Computed values

r2SCAN+D3(BJ) predicts that Sr₂HfS₄ in Pbam, no. 55 (remark: doubtful: it includes the strain energy of another functional's geometry) has a formation energy from the elements of -2.3 eV/atom.
TM gives chalcopyrite CuAlS₂ a formation energy from the elements of -0.8 eV/atom.
SevenNet-0 (machine-learned potential) predicts that Sr₃Bi₂ in P-3m1, no. 164 has a formation energy from the elements of -0.9 eV/atom.
SevenNet-l3i5 (machine-learned potential) gives ScCu₅S in P4/mmm, no. 123 a formation energy from the elements of -0.1 eV/atom.
r2SCAN predicts that LiAu₂BiCl₆ in R-3, no. 148 has a formation energy from the elements of -0.9 eV/atom.
HSE06 gives Sn2SSe2Te in P3m1 (remark: doubtful: it includes the strain energy of another functional's geometry) a formation energy from the elements of -0.3 eV/atom.
PET-OMat-S (machine-learned potential) gives Nb₄Mn in I4/m, no. 87 a formation energy from the elements of 0.0 eV/atom.
r2SCAN+D3(BJ)+SOC gives Y₄ScAlN₆ in C2/m, no. 12 (remark: doubtful: it includes the strain energy of another functional's geometry) a formation energy from the elements of -1.8 eV/atom.